DFT results

Q: What does PBEsol give for neutral V_Pd in Ca1 Cu1 Ga1 Pd1 (space group #160) (32-atom cell, from the pure elements)?
A: The defect formation energy is 1.45 eV.

Q: What does SevenNet-0 (machine-learned potential) give for neutral Ga_P (site 2 of 2) in Ga4 P3 Sb1 (space group #121) (32-atom cell, from the pure elements)?
A: The defect formation energy is 1.32 eV.

Task: estimate the PBEsol+DMFT result for Pd_Mg in chalcopyrite magnesium silicon arsenide (1 in 16).
Answer: largest lasting moment of a d shell in the paramagnet 0.022 μB and largest instantaneous moment of a d shell 0.671 μB

Q: What does PET-OMat-S (machine-learned potential) give for a neutral Nb-on-Sc antisite in ScNb2Si2 (space group P4/mbm) (30-atom cell, from the pure elements)?
A: The defect formation energy is 0.35 eV.

Q: What does PBEsol give for Au substituting for Sn in D019 Ti3Sn (space group P63/mmc) (1 in 6)?
A: The substitution energy is 0.41 eV.

Task: estimate the PBEsol result for YBiO2Se (space group Cmcm).
Answer: energy of formation -2.07 eV per atom

Task: estimate the HSE06 result for the (10-10) face of Co5 W1 (space group #189) (15.1 Å film) (remark: doubtful: it includes the strain energy of another functional's geometry).
Answer: surface energy 1.53 J/m²

Task: estimate the PBEsol+DMFT result for Os_Fe (site 2 of 3) in Fe6 Ga1 Si1 (space group #123) (16.7% Os).
Answer: largest lasting moment of a d shell in the paramagnet 2.210 μB and largest instantaneous moment of a d shell 2.531 μB

Task: estimate the r2SCAN result for neutral V_Zr in Cr3 Si1 Zr2 (space group #194) (36-atom cell).
Answer: density of states within about 0.4 eV of the Fermi level 0.864 states/eV per atom

Task: estimate the LDA result for Ir_Pt in fct CoPt (12.5% Ir).
Answer: density of states within about 0.4 eV of the Fermi level 1.366 states/eV per atom, spin polarisation near the Fermi level -33.08 %, net spin moment of the cell 16.8 μB and largest spin moment on one atom 1.697 μB

Task: estimate the LDA result for a neutral Nb-on-Ta antisite (site 2 of 3) in Ta6NbWC8 (space group Immm) (32-atom cell).
Answer: density of states within about 0.4 eV of the Fermi level 0.345 states/eV per atom

Task: estimate the r²SCAN+rVV10 result for the (001) surface of Ru2Co3 (space group Immm) (12.6 Å film).
Answer: work function 4.32 eV

Task: estimate the r²SCAN+rVV10 result for Bi2 Po2 S1 (space group #166) (remark: doubtful: it includes the strain energy of another functional's geometry).
Answer: energy of formation -0.28 eV per atom

Q: What does HSE06 give for the (110) surface of LaRhP (space group I41md) (7.2 Å film)?
A: The density of states within about 0.2 eV of the Fermi level is 0.327 states/eV per atom.

Task: estimate the rVV10 result for Br1 Cd2 I3 (space group #6) (remark: doubtful: it relaxed to a cell whose proportions differ from the given one's by over 8%).
Answer: volume 35.0 Å³ per atom

Task: estimate the r²SCAN+D3(BJ) result for Y substituting for Sc in a sheet of ScSe2 (1 in 12).
Answer: calculated widest gap near the Fermi level 1.990 eV and calculated gap between filled and empty levels 1.990 eV